First-principles data

| Compound | Case | Theory | Remark | r(Ir-O) at the TS, bond formed [Å] | Length of the shortest of 3 scissile Ir-O bonds in the transition-state geometry [Å] | Length of the longest of 3 scissile Ir-O bonds in the transition-state geometry [Å] | Minimum possible magnitude of the TS imaginary frequency [cm-1] |
|---|---|---|---|---|---|---|---|
| Ir(111) with 8.8 O/nm² on the terrace | etch step *IrO2 + *O → IrO3(g) (the Ir is an adatom, and takes O from the terrace), A = 1.02 nm² per surface cell | r²SCAN+rVV10 | its electronic state is in doubt | 2.39 | 2.04 | 3.76 | 202 |